Calculated properties

[r2SCAN+rVV10] amorphous SiO2 with 4.1 OH per nm², carrying the product of Ru(chd)(CO)3 → Ru(chd)(CO)2* + CO, H2 adsorbed, simulation cell cross-section 1.45 nm² (remark: one patch of a glass that a learned potential made; the precursor's own reaction is doubtful; the slab has a lower form): change in the cell's dipole moment on adsorption (positive if its positive end points outward) = 0.01 e Å, zero-point vibrational energy correction to E_ads = 0.04 eV, entropy change on adsorption (harmonic approximation, 250 °C, 1 bar) = -57 J/(mol K)
[HSE06 hybrid DFT] F on O's site in a stack of amorphous SiO2 between Pt(111) electrodes, 2.2 Å from the electrode's outer plane at interface 1, at a site bonded to 2 Pt + 1 Si, 9.9×10¹³ per cm² (remark: one site in one model; includes a wider rearrangement of the stack; run without spin; only its sign was checked against measurements): electron injection barrier shift (positive = EWF increase) = -0.19 eV
[LAK on r2SCAN geometries] a-InGaZnO4, O vacancy (charge +1; the missing O was bonded to 1 In and 3 Zn; nearest metals Zn at 2.0 Å, In at 2.1 Å, Zn at 2.2 Å, Zn at 2.5 Å and Zn at 3.4 Å) (remark: not checked against measurements; a learned potential made the glass; it may ionize in a larger cell; this form is never the stable one in HSE06): rms width of the whole ESR spectrum from In, Ga and H hyperfine coupling = 292.1 mT, rms width of the whole ESR spectrum from In, Ga and H hyperfine coupling with the dominant nucleus omitted = 19.6 mT, spin participation ratio (as a fraction of a cell of about 170 atoms) = 0.057
[r2SCAN+rVV10//rev-vdW-DF2] surface reaction SiH4_ads → SiH3_ads + H_ads on Mo(110) with 2.9 × 10¹⁴ cm⁻² of preadsorbed (CH3)3CN, cell cross-section 1.75 nm^2 (remark: not checked against measurements; it may split as it lands; an adsorbed state may be short-lived): ΔEr (each adsorbed species calculated separately) = -0.45 eV